First-principles data

Formula & System & Theory & Remark & ¹¹⁵In nuclear quadrupole coupling constant (C_Q) [MHz] & EFG asymmetry parameter η \\
\hline
reduced-density amorphous InGaZnO$_4$ (ρ = 5.53 g cm⁻³) & In atom (bonded to 5 O and 1 H; to 5 O without the defect; 2.04 Å from the defect) at interstitial H (charge -1; as H on metal; nearest metals In at 1.8 Å, In at 2.0 Å, In at 3.3 Å, Zn at 3.4 Å and Ga at 3.4 Å) & DFT (r2SCAN) & such values missed their lab check, which had only other elements; a learned potential made the glass; usually not the lowest form at this charge & 165 & 0.68 \\